{"formula": "YAgSeS", "sg": "P21", "case": "holes", "xc": "HSE06 + SOC", "thermoelectric power at 300 K and a carrier density of 1e+18 cm⁻³ [μV K⁻¹]": 412, "thermoelectric power at 300 K and a carrier density of 1e+19 cm⁻³ [μV K⁻¹]": 221, "thermoelectric power at 300 K and a carrier density of 1e+20 cm⁻³ [μV K⁻¹]": 74, "thermoelectric power at 300 K and a carrier density of 1e+21 cm⁻³ [μV K⁻¹]": 28}
{"formula": "Ca4N4Ti", "sg": "P-1, triclinic", "case": "valence-band holes", "xc": "r2SCAN + SOC", "thermoelectric power at 300 K and a carrier density of 1e+18 cm⁻³ [μV K⁻¹]": 616, "thermoelectric power at 300 K and a carrier density of 1e+19 cm⁻³ [μV K⁻¹]": 419, "thermoelectric power at 300 K and a carrier density of 1e+20 cm⁻³ [μV K⁻¹]": 228, "thermoelectric power at 300 K and a carrier density of 1e+21 cm⁻³ [μV K⁻¹]": 85}